- Na3WO4Cl (space group P4/nmm), on the r2SCAN structure: G0W0@HSE06 theoretical smallest direct band-gap energy Eg,dir 8.04 eV
- olivine lithium manganese(II) phosphate: HSE theoretical smallest direct band-gap energy Eg,dir 5.54 eV
- LiBa₄Ga₅Se₁₂ (space group P-42₁c), on the r2SCAN+rVV10 structure: PBEsol-1/2 theoretical smallest direct band-gap energy Eg,dir 2.84 eV
- TlInP₂Se₆ (space group P-1), on the r2SCAN+rVV10 structure: G0W0@PBE theoretical smallest direct band-gap energy Eg,dir 2.43 eV